Computed values

crystal  theory  remark  activation barrier from the adsorbed reactant [eV]  energy of the transition state relative to the gas-phase reactant [eV]
the reaction SiF4* → SiF3* + F* on Si-terminated C54-TiSi2(111)  optB88-vdW//rev-vdW-DF2  the same calculation in rev-vdW-DF2 missed its lab check; DFT didn't follow the whole path  0.79  0.52